the aqueous cleavage of the Si-O bond of Si(OH)3-OH by HF with acetic acid, 3 further explicit waters, etchant at 1 mol/L, its parts already together, associative path
functional: r2SCAN-D4/SMD//B3LYP-D4
remark: this method missed its lab check
Gibbs free energy of the reactant complex relative to the separated reactants at 25 °C: 10.4 kJ/mol
first transition-state free energy referenced to the reactants at infinite separation (silicon–fluorine bond formation, 25 °C): 39.1 kJ/mol
Gibbs free energy of the first intermediate (adduct) relative to the separated reactants at 25 °C: 22.5 kJ/mol
relative Gibbs energy of the adduct INT2 (25 °C, separated reactants as zero): 11.8 kJ/mol
relative free energy ΔG of the adduct INT3 at 25 °C with the separated reactants as reference: 11.6 kJ/mol
ΔG‡ for Si-O bond cleavage via TS3 measured from the separated reactants at 25 °C: 20.9 kJ/mol